First-principles data

the reaction SiH4* → SiH3* + H* on Mo(321) precovered with 10.8 F per nm², 1.11 nm² cell by harmonic transition-state theory on r2SCAN+rVV10//rev-vdW-DF2 (remark: the same calculation in rev-vdW-DF2 missed its lab check on clean surfaces' barriers; the layer rearranges into a higher form than its reference, and a lower one may exist; the saddle has no imaginary mode on a rigid slab) => log₁₀(k_−1/s⁻¹), reverse step, per site with θ = 1 for each reacting adsorbate, T = 300 °C 7.9
aqueous-phase Ge-O bond scission by H3PO4 in the SiGe oxide model cluster Ge(OH)3-OSiH3, 4 additional explicit H₂O, etchant at 1 mol L⁻¹, associative reaction path by LC-ωPBE-D3(BJ)/SMD//B3LYP-D4 (remark: this method missed its lab check) => overall free-energy barrier ΔG‡ (25 °C, largest climb from the reactants or any earlier minimum) 49.2 kJ mol⁻¹, per-bond log10 TST rate (rate in s⁻¹) for 1 M etchant at T = 25 °C 4.2
gaseous CuCl2, name: copper dichloride by G0W0@ωB97X-D3(BJ)//ωB97X-D3(BJ) (remark: not checked against measurements) => binding energy of occupied level 13, counted from the highest, with levels of like energy grouped 14.9 eV, binding energy of occupied level 14, counted from the highest, with levels of like energy grouped 15.5 eV, binding energy of occupied level 15, counted from the highest, with levels of like energy grouped 15.6 eV, binding energy of occupied level 16, counted from the highest, with levels of like energy grouped 15.8 eV, binding energy of occupied level 17, counted from the highest, with levels of like energy grouped 24.9 eV, binding energy of occupied level 18, counted from the highest, with levels of like energy grouped 25.1 eV
(111)-oriented Si surface capped with H atoms, reaction Cl(g) + H* → HCl(g) (abstraction by a radical) at a surface Si atom, in-plane supercell area of 1.15 nm² by HSE06-D3(BJ)//r2SCAN+rVV10 (remark: not checked against measurements; other bonds change too; the surface has already gained unpaired spins) => E(pre-reaction complex) − E(surface) − E(gas-phase reactant) -1.58 eV
Q³ α-cristobalite SiO2(101) surface (4.9 SiOH nm⁻²), band of the bend of OH bonded to Si (mixed with the Si-O stretch of OH bonded to Si; one mode per cell) at the reacting site before the step O-Hf(C5H5)(NMe2)(OH)* + H2O → O-Hf(C5H5)(OH)2* + HNMe2 (earlier: HfCp(NMe2)3 binds at O-H and loses NMe2 as HNMe2, then H2O replaces the grafted group's NMe2 with OH, releasing HNMe2), in-plane cell area of 1.6 nm² by r2SCAN+rVV10 => band composition (share of the assigned motion) 52 %
B-tantala, Pd_Ta, optimal growth conditions for doping, Pd at -0.08 eV and Ta at -8.07 eV on a chemical-potential scale where the pure elements are 0 by r2SCAN with HSE06 band edges (remark: not checked against measurements) => formation energy at the VBM for charge state +1 2.34 eV, formation energy at the VBM for charge state 0 3.25 eV, formation energy at the VBM for charge state -1 4.55 eV, formation energy at the VBM for charge state -2 7.26 eV, formation energy at the VBM for charge state -3 10.24 eV, formation energy at the VBM for charge state -4 14.58 eV
Re(0001) with 8.6 F per nm² on its terrace, etch step *ReF4 + *F → ReF5(g) (the Re is an adatom, and takes F from the terrace), 1.05 nm² cell by r2SCAN+rVV10 (remark: not checked against measurements; the reference surface relaxed to a lower form; the surface rearranged as it relaxed) => E_act 0.62 eV, transition-state energy relative to the adsorbed products 0.54 eV
non-crystalline Nb2O5, reaction Nb-O + NH3 → Nb-NH2 + H-O of one molecule with one Nb-O bond, local geometry of one bond selected for a low transition state: length 3.39 Å, Nb–O–Nb angles involving it 113° and 134°, 5 O nearest neighbours at the attacked Nb, 2 Nb at the leaving O by rev-vdW-DF2 on r2SCAN+rVV10 geometries (remark: the same calculation in r2SCAN+rVV10 missed its lab check on reaction energies; a learned potential made the glass; other bonds change too; the search is unsure in glasses with a metal; the attacked bond doesn't fully break; counted from a lower form of the glass) => E(product) − E(empty glass) − E(free molecule) -0.41 eV
rutile stannic oxide (No. 136), Cr_Sn, charge +2, spin 1, about C2v symmetry, nucleus: Sn with 6 O at 2.05 to 2.13 Å, 3.16 Å from the atom with the most spin, mean of 2 alike by HSE06 (remark: the isotropic part lacks core polarization) => A(¹¹⁹Sn) principal value (smallest in magnitude) -193 MHz, ¹¹⁹Sn HFC tensor principal value (second largest in magnitude) -194 MHz, A(¹¹⁹Sn) principal value (largest in magnitude) -212 MHz
added hydrogen atom in amorphous Ru80P20, single supercell, highest TS on the easiest percolation path, d(Ru) = 1.70, 1.72, 1.82 Å by r2SCAN (remark: a learned potential made the glass; no mode is imaginary here, as the unstable one also moves the host) => lowest of the three H vibrational frequencies with host atoms fixed 541 cm⁻¹, second-highest of the three vibrational frequencies of H in the frozen host 1281 cm⁻¹, H vib. freq. (highest of 3, fixed host) 1659 cm⁻¹
hafnia (HfO2) (No. 29), Ta_Hf-Si_Hf pair, charge -2, spin 1/2, about C1 symmetry, nucleus: Ta with 7 O at 1.99 to 2.34 Å, part of the defect and with the most spin by DD-PBE0 on HSE06 geometries (remark: transition-metal guests' couplings missed their lab check; the electron may be partly the host's own; the orbital term is left out, and may be large; the isotropic part lacks core polarization) => A_dip(¹⁸¹Ta) (A∥ = A_iso + 2A_dip) -75.9 MHz
amorphous 1:3:6 indium-gallium-zinc oxide, Ga atom (bonded to 4 O; 2.92 Å from the defect) at an O vacancy holding one H (charge -1; as H on metal; the missing O was bonded to 1 Ga and 2 Zn; nearest metals Ga at 1.8 Å, Zn at 1.9 Å, Zn at 2.5 Å, Ga at 2.9 Å and Zn at 3.4 Å) by r2SCAN (remark: not checked against measurements; a learned potential made the glass; it may ionize in a larger cell; metals trap two of the electrons, and in HSE06 such forms are almost never as stable as charge +1; without the cell's charged background, about 0.2 eV higher per unit of positive charge; with the core hole its sign may differ) => Ga 1s XPS binding energy shift (initial-state approximation) referenced to the mean of all Ga sites in the defect-free film -0.28 eV, initial-state contribution to the Ga 1s binding energy shift, referenced to the same atom with no defect present 0.06 eV